Simulation summary

HfZrV2S8 (C2/m, No. 12), sheet, 2-layer-thick film by r2SCAN => E_vac − E_VBM 6.25 eV
BaSbAsO6 (P312), (11-20) surface, 7.7 Å film by LDA => E_vac − E_VBM 6.77 eV
layered perovskite Sr2RuO4 (I4/mmm), Y substituting for Ru, 1 in 5 by r2SCAN => a 3.920 Å, c lattice constant 12.84 Å, average distance from the dopant site to its 6 nearest neighbors 2.156 Å, ΔV/V (per-atom volumes) 3.985 %
CaScCuSe3 (Cmcm, No. 63), substitutional lead on the copper site, 1/6 substitution by LDA (remark: doubtful: it includes the strain energy of another functional's geometry) => substitution energy 3.14 eV
Ti4GeC2P (P-6m2, No. 187), neutral titanium monovacancy (site 1 of 2), 32 atoms per supercell by r2SCAN+SOC => density of electronic states g(E) within roughly 0.4 eV on either side of the Fermi level 0.431 states/eV per atom
HfRh6Al5 (Cmmm, No. 65), (010) slab, 12.6 Å thick film by PBEsol => density of electronic states g(E) within roughly 0.2 eV on either side of the Fermi level 0.438 states/eV per atom
FeCo4Ni4 (I4/mmm, No. 139) by PET-OMat-S (machine-learned potential) => cell volume per atom 10.9 Å^3/atom
Au6Sn2Bi3Sb (Amm2) by HSE06 => cell volume per atom 24.5 Å^3/atom
Pt4Ni3Sn (I4/mmm), (100) surface, 9.7 Å film by PBEsol => net spin moment 0.24 μB/atom
Sc5Au4In (P4/mmm, No. 123) by HISS => density of electronic states g(E) within roughly 0.2 eV on either side of the Fermi level 0.414 states/eV per atom
Ti2Ir3Sn2 (R3m), (11-20) surface, 4.4 Å film by HSE06 (remark: doubtful: it includes the strain energy of another functional's geometry) => surface formation energy 1.53 J/m²
RhIr2Te6 (C2/m, No. 12) by r2SCAN => shortest interatomic distance d_min 2.616 Å
BeSe8 (P1, No. 1), close dopant pair by LDA (remark: doubtful: it includes the strain energy of another functional's geometry) => pair binding energy (negative = bound) -0.269 eV
Sr2Ir3AgSn4 (P-4m2, No. 115), substitutional copper on the silver site, 1/4 substitution by r2SCAN => density of electronic states g(E) within roughly 0.4 eV on either side of the Fermi level 0.573 states/eV per atom
HfTiPt3Ni3 (Fmmm, No. 69) by r2SCAN => E_form -0.80 eV/atom
Tl4ZrSe4 (C2/m, No. 12), sheet, 2-layer-thick film by r2SCAN+rVV10 => E_vac − E_VBM 4.64 eV